HgMnSTe (space group P4/mmm), at 1.5 GPa / DFT-PBE / net magnetization 1.2 Bohr magnetons per atom
FeRuBi₂O₆ (space group R3), biaxially strained by +3% in the (0001) plane / DFT-r2SCAN / net magnetization 0.5 Bohr magnetons per atom
B20 manganese silicide, +1.6% uniaxial deformation along [111] / PW91 / net magnetization 0.5 Bohr magnetons per atom; vs experiment: unstrained MnSi (B20, P213): saturation moment per atom = 0.2 μB (spontaneous moment per Mn; helimagnetic in zero field)
FeLaBa₃O₆ (space group R-3c) / PBE+U / net magnetization 0.5 Bohr magnetons per atom